With ωB97M-V//ωB97X-D3(BJ), we obtain for gaseous Ti(OH)⁻ (triplet, anion of: hydroxotitanium) (remark: the singlet is spin-contaminated, so the true gap is probably about twice this) an electronic energy of the singlet relative to the triplet of 0.40 eV. With PBE0-D3(BJ)//ωB97X-D3(BJ), we obtain for gaseous Nb(OMe)2⁻ (triplet, anion of: dimethoxoniobium) (remark: the singlet is spin-contaminated, so the true gap is probably about twice this) an electronic energy of the singlet relative to the triplet of 0.27 eV. With r2SCAN-D4//ωB97X-D3(BJ), we obtain for gaseous TeO (name: tellurium monoxide) (remark: the singlet is spin-contaminated, so the true gap is probably about twice this) an electronic energy of the singlet relative to the triplet of 0.30 eV. Calculations on gaseous TiS (name: titanium monosulfide) with ωB97M-V//ωB97X-D3(BJ) (remark: the singlet is spin-contaminated, so the true gap is probably about twice this) yield an electronic energy of the singlet relative to the triplet of 0.30 eV.